Computed values

TaS₂ (tantalum disulfide), two-dimensional structure, +1% biaxial strain in its plane by DFT (PBEsol) -> vacuum work function 6.00 eV
VWS₂Se₂, two-dimensional structure, +4% uniaxial strain in its plane, at right angles to a shortest lattice vector by r²SCAN+SOC (remark: doubtful) -> vacuum work function 5.88 eV
ordered ZrSSe₀.₅Te₀.₅, two-dimensional structure, on the lattice of Mo2S2SeTe by DFT (PBE) (remark: doubtful) -> vacuum work function 4.63 eV
WVSe₂Te₂, two-dimensional structure, on the lattice of WMoSe2Te2 by DFT (PBE) (remark: doubtful) -> vacuum work function 4.68 eV
NbO₂ (niobium dioxide), two-dimensional structure, -0.8% uniaxial strain along a shortest lattice vector by rev-vdW-DF2 (remark: doubtful: the cells may differ in a second way, such as a distortion that only some of them made, so their differences needn't come from the stated change) -> vacuum work function 7.65 eV
Y2CNIBr, sheet by DFT (PBE) (remark: doubtful) -> vacuum work function 4.88 eV
PdPtAsI, two-dimensional structure, -1% biaxial strain in its plane by DFT (PBEsol) (remark: doubtful) -> vacuum work function 4.78 eV
NbMoS₄, two-dimensional structure, -2% biaxial strain in its plane by DFT-LDA -> vacuum work function 6.19 eV
CuO, sheet, +2.4% uniaxial strain in its plane, at right angles to a shortest lattice vector, other dimensions held by revPBE -> vacuum work function 4.81 eV
NbS₂ (niobium disulfide), two-dimensional structure by DFT (PBE) -> vacuum work function 6.06 eV
Ti3S5Te, sheet by DFT (PBE) (remark: doubtful) -> vacuum work function 5.32 eV
CrSe₂ (chromium diselenide), two-dimensional structure, +1% uniaxial strain in its plane, at right angles to a shortest lattice vector by DFT-LDA -> vacuum work function 5.68 eV
NbSSe, sheet by PW91 (remark: doubtful) -> vacuum work function 5.92 eV
TaWTe₄, two-dimensional structure, -1.5% biaxial strain in its plane by DFT (PBE) -> vacuum work function 4.85 eV
V₂MoReS₈, two-dimensional structure, +3% uniaxial strain in its plane, at right angles to a shortest lattice vector by r2SCAN meta-GGA -> vacuum work function 5.91 eV
Ti₃SnSe₈, two-dimensional structure, +1% biaxial strain in its plane by DFT (PBEsol) -> vacuum work function 5.33 eV